Compound, Case, Theory, Remark, Sublimation enthalpy at 298 K [kJ/mol]
sublimation 1/2 Ga2(C7H17N2O)2(Me)4(s) → GaC9H23N2O(g) (C7H17N2O has SMILES CN(C)CC([O-])CN(C)C), "ordered model of a disordered molecular crystal, space group P1̄, Z = 1 (primitive cell), hypothetical packing from the In analogue", r2SCAN-D4//rev-vdW-DF2, the same calculation in rev-vdW-DF2 missed its lab check on differences between like compounds, 110.3
sublimation Hf2(C6H15NSi)2(NMe2)4(s) → Hf2(C6H15NSi)2(NMe2)4(g) (C6H15NSi has SMILES CC(C)(C)[Si](C)(C)[N-2]), "P21/c phase, molecular solid, 2 formula units in each primitive cell", r2SCAN-D4//rev-vdW-DF2, the same calculation in rev-vdW-DF2 missed its lab check on differences between like compounds, 133.1
solid Er(iPr-guan)3, "P1̄ phase, molecular solid, 2 formula units in each primitive cell", rev-vdW-DF2, this method missed its lab check on differences between like compounds; this functional's sublimation energies depend on the pseudopotentials, 147.4